Within r2SCAN, RaGeF<sub>6</sub> (R-3) is found to have an enthalpy of formation of -3.35 eV per atom.
Within r2SCAN, Mg<sub>2</sub>NiRuGe<sub>2</sub> (Ibam) is found to have an enthalpy of formation of -0.36 eV per atom.
Within r2SCAN, Mg2MnPd5 (Pbam) is found to have an enthalpy of formation of -0.57 eV per atom.
Rb<sub>2</sub>LiYbF<sub>6</sub> (Fm-3m) was studied in r2SCAN, where its enthalpy of formation equals -3.48 eV per atom.
Sr6AuAs2N (P21/c) was studied in r2SCAN+rVV10, where its enthalpy of formation equals -0.97 eV per atom.
La<sub>4</sub>Co<sub>3</sub>O<sub>10</sub> (Fmm2) was studied in r2SCAN+U, where its enthalpy of formation equals -2.73 eV per atom.
NaCr<sub>5</sub>Se<sub>8</sub> (C2/m) was studied in r2SCAN, where its enthalpy of formation equals -0.90 eV per atom.
Within r2SCAN, LiAcBiH (P3m1) is found to have an enthalpy of formation of -0.94 eV per atom.
Within r2SCAN, Ba<sub>2</sub>Hg<sub>3</sub>Sn (Cm) is found to have an enthalpy of formation of -0.65 eV per atom.
Th2PuSe3 (P-3m1) was studied in r2SCAN+rVV10, where its enthalpy of formation equals -1.80 eV per atom.
Within r2SCAN, In<sub>3</sub>Ga<sub>8</sub>Sn (P3m1) is found to have an enthalpy of formation of 0.14 eV per atom.
Within r2SCAN+rVV10, C<sub>10</sub>H<sub>13</sub>N<sub>5</sub>O<sub>4</sub> (P2<sub>1</sub>) is found to have an enthalpy of formation of -0.29 eV per atom.